Q: What does r2SCAN+rVV10 give for Cs2Sb3As3Te in P-1?
A: The ρ_calc is 4.61 g/cm³, the formation energy with respect to competing phases is 98 meV/atom and the E_coh per atom is 2.75 eV per atom.

Q: What does r²SCAN give for BiNb2O6 in Pmc21?
A: The ρ_calc is 6.59 g/cm³, the E_coh per atom is 5.98 eV per atom and the density of states at the Fermi level is 0.20 per eV per atom.

Task: estimate the r2SCAN+rVV10 result for CaHgTe2 (calcium mercury telluride) in C2/m, #12.
Answer: ρ_calc 6.14 g/cm³, formation energy with respect to competing phases 132 meV/atom and E_coh per atom 2.90 eV per atom

Q: What does r²SCAN give for CsLi17Nb18O36 (cesium lithium niobium oxide) in P-3m1, #164?
A: The ρ_calc is 5.87 g/cm³, the formation energy with respect to competing phases is 36 meV/atom and the E_coh per atom is 5.97 eV per atom.

Q: What does r²SCAN give for Ce2ZrO6 (cerium zirconium oxide) in Ccce, #68?
A: The ρ_calc is 6.72 g/cm³, the formation energy with respect to competing phases is 35 meV/atom and the E_coh per atom is 7.10 eV per atom.

Q: What does r2SCAN+rVV10 give for ScAl3C3 (scandium aluminum carbide) in P63/mmc, #194?
A: The ρ_calc is 3.33 g/cm³, the formation energy with respect to competing phases is -84 meV/atom and the E_coh per atom is 6.02 eV per atom.

Task: estimate the r2SCAN+rVV10 result for V14Mo14O76Te in P1, #1.
Answer: ρ_calc 4.10 g/cm³, formation energy with respect to competing phases 97 meV/atom and E_coh per atom 5.73 eV per atom

Task: estimate the revTPSS result for MoRe2C in P-3m1.
Answer: ρ_calc 16.01 g/cm³ and density of states at the Fermi level 0.63 per eV per atom

In the lab, Bi2WO6 (Pca21) shows a density of 9.5 g/cm³.
Task: estimate the r²SCAN result for Bi2WO6 (bismuth tungsten oxide) in C2/m, #12.
Answer: ρ_calc 9.30 g/cm³, formation energy with respect to competing phases 20 meV/atom and E_coh per atom 5.09 eV per atom

Experiment gives MnGeO3 (orthopyroxene, Pbca) a density of 4.777 g/cm³ (calculated from lattice constants, X-ray diffraction).
Q: What does r2SCAN+U+rVV10 give for ilmenite-type MnGeO3 in R-3, #148?
A: The ρ_calc is 5.61 g/cm³.

Task: estimate the r²SCAN result for Na2Mg5Al18O32F2 in R3m, #160.
Answer: ρ_calc 3.22 g/cm³, formation energy with respect to competing phases 31 meV/atom and E_coh per atom 6.07 eV per atom

Q: What does r2SCAN+U give for Y18HfMo5O36 in P-3?
A: The ρ_calc is 5.49 g/cm³ and the formation energy with respect to competing phases is 37 meV/atom.